| compound | case | method | remark | log10 of the unblocked reaction probability per gas-surface encounter at 300 °C (no blocking by the layer) |
|---|---|---|---|---|
| the reaction Ir(hfac)(CO)2* → Ir(CF3C(O)CC(CF3)O)(CO)2* + H* on Ir(111) precovered with 5.6 NH per nm² | 1.61 nm² cell, hfac: hexafluoroacetylacetonate | harmonic transition-state theory on optB88-vdW//rev-vdW-DF2 | the same calculation in rev-vdW-DF2 missed its lab check on clean surfaces' barriers; the layer has a lower arrangement that the search missed; the barrier may be too high, as the path starts above the reactants' lowest state; counts from the reactant's rearranged layer; the top may be too high, as its layer is in a higher form than the reactant's; the search may have missed a lower arrangement of the layer; may be too fast, as any rise to the separated fragments isn't counted | 0.0 |